First-principles data

| Crystal | Symmetry | Case | Method | Remark | Result |
|---|---|---|---|---|---|
| adsorbed CHCF on Ir(111) | - | - | detailed balance with unit sticking on optB88-vdW//rev-vdW-DF2 | the same calculation in rev-vdW-DF2 missed its lab check on binding energies | log10 k_des (s⁻¹) at 200 °C -20.2; log10 k_des (s⁻¹) at 300 °C -13.6; log10 k_des (s⁻¹) at 400 °C -9.0 |
| removal of one chlorine atom from an isolated VCl₃(SH) molecule to leave VCl₂(SH) | - | - | PBE0-D3(BJ)//ωB97X-D3(BJ) | not checked against measurements | bond dissociation energy (BDE) at 0 K 3.16 eV |
| a-In–Ga–Zn–O with cation ratio In:Ga:Zn = 1:2:1 | - | O atom (neighbours Ga at 1.86 Å (which has 3 O), Zn at 1.96 Å (4 O), In at 2.17 Å (6 O); 3.42 Å from the defect) at an O vacancy holding one H (charge 0; as H on metal; the missing O was bonded to 2 In and 1 Ga; nearest metals Zn at 1.7 Å, Ga at 1.9 Å, In at 2.4 Å, In at 2.5 Å and In at 3.8 Å) | HSE06 on r2SCAN geometries | not checked against measurements; a learned potential made the glass; it may ionize in a larger cell; this form is never the stable one in HSE06 | one-third of the trace of the ¹⁷O hyperfine tensor -77.0 MHz; smallest-magnitude principal component of the oxygen-17 hyperfine interaction -66.0 MHz; intermediate-magnitude ¹⁷O A-tensor principal component -66.0 MHz; oxygen-17 principal hyperfine parameter A of largest magnitude -99.0 MHz |
| bixbyite In2O3 | Ia-3 | Mn on In's site, on the 24d site with 6 O neighbours at a mean 2.19 Å | r2SCAN with HSE06 band edges | the carriers may be the host's own; a charge may not be stable; this method missed its lab check on levels | zero-phonon transition energy for electron capture by the q = +2 defect 2.12 eV; E_rel (e⁻ capture at q = +2) 0.70 eV; mean energy of the phonons coupled to electron capture by a center of charge +2 65 meV; Huang–Rhys factor S (lower bound, electron capture, q = +2) 10.9; classical NMP barrier (e⁻ capture, initial charge state +2) 0.71 eV; emission FWHM at 300 K for electron capture in charge state +2 0.55 eV |